According to HISS+SOC, C2O2Rb [#12] has a calculated energy band gap of 4.7 eV. According to r²SCAN, Mo3Ti [#71] has a crystallographic density Dx of 8.924 g/cm³, a mean NN distance of 2.696 Å, an a of 3.159 Å, a b of 4.415 Å, a c-axis lattice parameter of 8.958 Å and a first-shell ⟨d⟩ at the Mo site of 2.863 Å. According to LDA, Cs2O4Te [#121] has an elastic stiffness c33 of 15.52 GPa, an elastic stiffness c44 of 0.35 GPa, a ν_VRH of 0.466, a longitudinal wave velocity of the polycrystalline aggregate of 2.317 km/s, an aggregate shear-wave velocity VS of 0.582 km/s and a θD from elastic constants of 63.03 K. According to HSE12s, CdIn4Mg4Zn3 [#215] has a V/N of 23 Å³/atom.